| compound | space group | functional | result |
|---|---|---|---|
| BeZn₃O₄ | Pmn2₁, orthorhombic | r2SCAN shifted to the HSE06 gap | refractive index at 589 nm (along a) 1.90; refractive index at 589 nm (along b) 1.90; refractive index at 589 nm (along c) 1.91 |
| ScMgYSe₄ | Imma, orthorhombic | r2SCAN+rVV10 shifted to the HSE06 gap | calculated onset above band gap 0.55 eV; onset of direct absorption at 10 per μm 3.19 eV; direct absorption at 589 nm 0.022 per μm; efficiency of an ideal solar cell 0.5 μm thick by direct absorption 9.2 % |
| CaCoF4 | I4/mcm | r2SCAN+U | distance to the next valence band of its spin 0.13 eV |
| CdAgCl₃ | C2/m, monoclinic | r2SCAN+rVV10 | volume 23.9 Å³ per atom |
| Sn₁₃Co₄Gd₃ | Pm3̄n, cubic | r2SCAN meta-GGA | nearest neighbours (Co–Sn) 2.59 Å; nearest neighbours (Sn–Sn) 3.00 Å; nearest neighbours (Gd–Sn) 3.30 Å |
| Zr₂PbBa₃O₉ | P3̄m1, trigonal | r2SCAN shifted to the HSE06 gap | onset of direct absorption at 1 per μm 4.88 eV; calculated onset above band gap 0.48 eV; onset of direct absorption at 10 per μm 5.03 eV; direct absorption at 589 nm 0.00 per μm; efficiency of an ideal solar cell 0.5 μm thick by direct absorption 0.0 % |
| C₂₄H₄₀N₂O₁₂ | P1̄, triclinic | r2SCAN+rVV10 | hole mass (at 13° from b) 3.3 m_e; hole mass (at 18° from the normal to the bc plane) 5.1 m_e |
| Ru₂CoY₃ | P4/mmm, tetragonal | r2SCAN meta-GGA | states at the Fermi level 0.47 per eV per atom |
| YCrO4 | I4122 | r2SCAN+U | elastic constant (C11) 229 GPa; elastic constant (C12) 63.1 GPa; elastic constant (C13) 90.3 GPa; elastic constant (C33) 319 GPa; elastic constant (C44) 51.1 GPa; elastic constant (C66) 16.6 GPa |
| Al₃Ca₂Ge | R3̄m, rhombohedral | r2SCAN meta-GGA | electrons per atom (filled shells, Al 3p) 2.5; band centre from the Fermi level (filled shells, Al 3p) -3.16 eV; electrons per atom (filled shells, Ge 4s) 1.5; band centre from the Fermi level (filled shells, Ge 4s) -8.33 eV; electrons per atom (filled shells, Ge 4p) 3.4; band centre from the Fermi level (filled shells, Ge 4p) -2.89 eV |
| Bi4Te3S3 | R3m | r2SCAN+rVV10 | distance to the next valence band 0.20 eV |
| Mn₅Nb₄Hf | P4/mmm, tetragonal | r2SCAN meta-GGA | elastic constant (C11) 437 GPa; elastic constant (C12) 110 GPa; elastic constant (C13) 110 GPa; elastic constant (C33) 431 GPa; elastic constant (C44) 72.5 GPa; elastic constant (C66) 74.7 GPa |
| Mn₂CoSr₃O₉ | C2/m, monoclinic | r2SCAN meta-GGA | Curie Weiss temperature 265 K |
| cubic nickel diphosphide | - | r2SCAN meta-GGA | elastic constant (C11) 389 GPa; elastic constant (C12) 41.2 GPa; elastic constant (C44) 94.3 GPa |
| Mg₅YSr₄ | P4/mmm, tetragonal | r2SCAN meta-GGA | plasma frequency 3.60 eV; rms Fermi velocity 4.47 ×10⁵ m/s; resistivity times mean free path 18.5 ×10⁻¹⁶ Ω m²; lowest plasma frequency 3.20 eV; highest plasma frequency 3.78 eV; resistivity times mean free path along best axis 17.1 ×10⁻¹⁶ Ω m² |
| RuPaB₄ | Cmmm, orthorhombic | r2SCAN meta-GGA | interband ε2 (0.5 eV) 46; interband ε2 (0.75 eV) 35; interband ε2 (1 eV) 25; interband ε2 (1.25 eV) 25; interband ε2 (1.5 eV) 19; interband ε2 (2 eV) 17 |